Computed values

compound & space group & case & theory & remark & result \\
\hline
CHNH2 on a C54 TiSi2(131) surface terminated by both Si and Ti atoms (indexed with a < b < c) & - & - & rev-vdW-DF2 & - & total net Bader charge summed over the adsorbate atoms -1.11 e; work function shift on adsorption at 1 adsorbate per 1.11 nm² -0.66 eV; ω_max of the adsorbate (harmonic) 3422 cm-1 \\
wurtzite AlN with Lu on 8.33% of the cation sites & - & (0001) film at +3% biaxial strain, one quasi-random Al44Lu4N48 cell, uniform polarization reversal through the layered hexagonal structure & HSE06 on r²SCAN+rVV10 geometries & - & calculated energy band gap (at the transition state) 4.19 eV \\
clean Co(0001) surface & - & surface Co atom (bonded to 9 Co, and to C of the adsorbate; level with the adsorbate-free surface's top heavy atom; one of 5 alike) beside reacted Pt(MeCp)Me3 (split into C7H10Pt (on Co) and 2 × CH3 (on Co)), surface concentration Γ = 1.19 nm⁻² & PBEsol ΔSCF on r²SCAN+rVV10 geometries & its lab check passed, but had no case like this; other products may be lower; about the mean of a spin-split line & Co 2p3/2 binding energy shift relative to the substrate peak -0.13 eV \\
orthorhombic Rh2Si & Pnma & V_Rh–V_Si complex & r²SCAN + transition-state theory with r²SCAN vibrations & this method missed its lab check on diffusion in compounds; a lower path may exist & lg D of the migrating defect in the [001] direction (c axis), D in cm² s⁻¹, 300 °C -13.3 \\
clean Si(001)-2×1 with a single C atom at the nearest non-bonded equivalent surface site & - & reaction GeH4(g) → GeH3* + H* (dissociative adsorption) at the two atoms of one dimer (bare Si and bare Si), A = 2.36 nm² per surface cell & RPBE//r²SCAN+rVV10 & not checked against measurements & binding energy before reaction (negative if bound) -0.06 eV; reaction energy from separated reactants to product -1.85 eV \\
bare Ru(0001) & - & reaction [C11H19O2]* + HfCp(NMe2)3 → NMe2* + [C11H19O2]Hf(C5H5)(NMe2)2* (HfCp(NMe2)3 = (cyclopentadienyl)tris(dimethylamido)hafnium) at a full inhibitor layer of 2,2,6,6-tetramethyl-3,5-heptanedione (enol) (bound by Hthd → C11H19O2* + ½ H2; 1.9 per nm²), 1.57 nm² cell & rev-vdW-DF2//r²SCAN+rVV10 & not checked against measurements; from a constrained structure, not a true saddle & apparent activation energy relative to the separated reactants 2.65 eV; activation energy from the adsorbed state 3.25 eV \\
beryllium-doped HfO2 in the polar Pca2_1 phase, Be on 3.12% of cation sites with compensating V_O on 1.56% of O sites & - & (111) growth plane, 0% biaxial strain, disorder represented by a single quasi-random Hf31BeO63 supercell & r²SCAN+rVV10 & - & ECN of Be 3.0; average bond length of Be 1.565 Å; ECN of Hf 6.7; average bond length of Hf 2.125 Å; ECN of O 3.3; average bond length of O 2.100 Å \\
aqueous [TaCl(OH)4(H2O)] & - & octahedral, singlet & ωB97M-V/SMD//B3LYP-D4 with no outer waters & - & E_HOMO -10.162 eV; LUMO level (possibly a diffuse orbital) 0.640 eV; implicit solvation energy -120.4 kJ mol⁻¹; magnitude of the dipole moment 7.53 D \\
monoclinic HfO2(010) between W(110) electrodes with 5.6 more O per nm² & - & O atom (bonded to 2 Hf at 2.02 to 2.05 Å and 1 W at 2.05 Å; 1.9 Å into the monoclinic HfO2(010) from the electrode's outer plane) in a stack & r2SCAN meta-GGA & one small model of the interface & net atomic charge of O from Bader analysis of the ground state -1.31 e; electron gain on the core-hole atom in bands within about 1 eV of the Fermi level -0.03 \\
NaCl-type tin monophosphide & - & - & RPBE + Boltzmann transport & the same calculation in r2SCAN missed its lab check & carrier mean free path of the electrons at 295 K, as the ρλ product over the electron-phonon resistivity 8.70 nm; current-weighted electron MFP at 295 K 8.97 nm \\
zinc-blende Si0.5Ge0.5 & - & Ge_i, ordered alloy, lowest-energy configuration for each charge state & r2SCAN meta-GGA & not checked against measurements & relaxation volume at charge +2, Fermi level at the top of the valence band 20.2 Å3; defect relaxation volume in charge state +2 at E_F = E_CBM 14.6 Å3; sensitivity of the defect formation energy to biaxial tensile strain in the (001) plane, charge state +2, electron chemical potential at the VBM -138 meV/%; dE^f/dε under [110] uniaxial tension, charge state +2, E_F = E_V -67 meV/% \\
aqueous conversion of [Au(C3H3O4)(OH)(H2O)2]⁺ (square planar, singlet, ligand bound by 1 carboxyl O, protonated at carboxyl O) to [Au(C3H2O4)(H2O)2]⁺ (square planar, singlet, ligand bound by 2 carboxyl O) & - & balanced by liquid water; ligand, in any protonation state: malonate & LC-ωPBE-D3(BJ)/SMD//B3LYP-D4 with no outer waters & not checked against measurements & ΔG° at 25 °C -3.1 kJ mol⁻¹ \\
otherwise clean 2×1-reconstructed Si0.25Ge0.75(001) & - & reaction H* + H* → H2(g) (recombinative desorption) at the two atoms of one dimer (Si-H and Si-H), A = 2.51 nm² per surface cell & transition-state theory on RPBE//r²SCAN+rVV10 & r2SCAN+rVV10 missed its lab check on barriers; one random arrangement of the alloy & base-10 logarithm of the barrier-crossing rate constant in s⁻¹ at 300 °C -5.8; base-10 logarithm of the barrier-crossing rate constant in s⁻¹ at 400 °C -2.9; base-10 logarithm of the barrier-crossing rate constant in s⁻¹ at 500 °C -0.8 \\
bare Pt(111) & - & tetrakis(ethylmethylamido)hafnium adsorbed, 1.07 nm² cell & r²SCAN+rVV10 & crowded by its periodic images; its electronic state is in doubt & energy of molecular adsorption, with negative values meaning bound -4.21 eV \\
elementary step SiCl2CH3* → SiClCH3* + Cl* at the Co/Si-terminated (100) surface of CoSi & - & - & harmonic transition-state theory on optB88-vdW//rev-vdW-DF2 & the same calculation in rev-vdW-DF2 missed its lab check on barriers & log10(k_f/s⁻¹) at 200 °C 11.1; log10(k_f/s⁻¹) at 300 °C 11.5; log10(k_f/s⁻¹) at 400 °C 11.7; log10(k_rev/s⁻¹) at 300 °C, per site at unit coverages 13.1 \\
aqueous cleavage of the Si-O bond of Si(OCH3)2(CH=CH2)-OCH3 by acid hydrolysis with H3O⁺ & - & 1 M etchant, 3 more waters treated explicitly, associative channel & ωB97M-V/SMD//B3LYP-D4 & this method missed its lab check; probably too high, as the hydronium must stay beside the bond & gas-phase electronic energy component of the Gibbs free energy of activation at 25 °C -48.6 kJ mol⁻¹; ΔΔG‡_solv (continuum model, 25 °C) 57.2 kJ mol⁻¹; zero-point vibrational energy (ZPVE) contribution to the Gibbs energy of activation at 25 °C 10.2 kJ mol⁻¹; thermal enthalpy contribution to the Gibbs free energy of activation at 25 °C -2.9 kJ mol⁻¹; −TΔS contribution to ΔG‡ at 25 °C 61.0 kJ mol⁻¹ \\
a-SiO2 (4.1 OH/nm²) & - & C atom (in C12H31MoN4; bonded to 3 H and N; one of 4 alike) of reacted Mo(NtBu)2(NMe2)2 (turned into C12H31MoN4 (with H from the slab, on O)), surface concentration Γ = 0.34 nm⁻² & PBEsol ΔSCF on r²SCAN+rVV10 geometries & its lab check passed, but had no case like this; one small patch, and a learned potential made the glass; the surface is metastable, as it has a lower form; other products may be lower & carbon 1s ionisation energy referred to the adsorbate-free surface's vacuum level after calibration against a single measured line 290.69 eV \\
reactant complex of the gas-phase reaction Ru(dmpd)2 + Si(OH)4 → Ru(OSi(OH)3)(dmpd) + Hdmpd & - & singlet; second reactant: a molecular model of a silanol, in a model with no Si-H; surface modeled: silica; Hdmpd: 2,4-dimethyl-1,3-pentadiene, dmpd: 2,4-dimethylpentadienyl & ωB97X-D3(BJ) & - & S_rel (298 K, 1 bar, separated reactants as zero) -166.3 J/(mol K); Hirshfeld charge of the first reactant fragment 0.05 e \\
amorphous In-Ga-Zn oxide (In:Ga:Zn = 2:3:1) & - & O atom (bonded to 1 In, 1 Ga and 1 Zn at 1.80 to 2.13 Å), defect-free, quenched sample 1 & LAK on r²SCAN geometries & such values missed their lab check; a learned potential made the glass & ¹⁷O quadrupole coupling constant (C_Q) -4.68 MHz \\
zircon-type ZrSiO4 & - & P_Si, net charge +1 e & r2SCAN meta-GGA & such values missed their lab check & ΔE_B(O 1s) relative to the perfect crystal (initial state, mean of 4 atoms 1.5 Å from the defect centre) 1.17 eV; ΔE_B(O 1s) relative to the perfect crystal (initial state, mean of 4 atoms 3.3 Å from the defect centre) 0.29 eV; ΔE_B(O 1s) relative to the perfect crystal (initial state, mean of 5 atoms 3.6 Å from the defect centre) 0.26 eV \\
cubic C (carbon) & Fd-3m & Sb_C, 1 × 10²⁰ cm⁻³ neutral defects, each with 1 unpaired spin & r²SCAN + T-matrix and Boltzmann transport & this method missed its lab check; leaves out scattering by the defect's spin or reorientation; rough, as its electronic state depends on the k-points; the force constants are rough; sensitive to a small gap between the defect's levels & loss of lattice thermal conductivity (LTC) at 300 K 83 %; 300 K thermal resistivity rise due to defects 2.1 m K/kW \\
Sn interstitial in a-Si3N4 & - & charge +4, Fermi level at the gap centre, ⟨lowest-energy site⟩ averaged over the simulation cells & DD-PBE0 on r²SCAN geometries & not checked against measurements; a learned potential made the glass; charge or spin leaves the guest in some cells; an electronic state is unsure; the guest binds to a flaw of the glass in some cells; this method may prefer other sites & E_sol vs. isolated Sn atom 3.25 eV \\
reaction SiH2I* → SiHI* + H* on Si-terminated ZrSi2(021) (axes c < a < b) & - & - & optB88-vdW//rev-vdW-DF2 & not checked against measurements & reaction energy relative to isolated adsorbed species, without coadsorbate interactions -0.27 eV \\
rutile germanium oxide & - & Al_Ge, charge-state-specific ground-state geometry & DD-r²SCAN & not checked against measurements & relaxation volume at charge -1, Fermi level at the top of the valence band 0.1 Å3; defect relaxation volume in charge state -1 at E_F = E_CBM -8.3 Å3; sensitivity of the defect formation energy to biaxial tensile strain in the (001) plane, charge state -1, electron chemical potential at the VBM -11 meV/%; dE^f/dε under [100] uniaxial tension, charge state -1, E_F = E_V -3 meV/% \\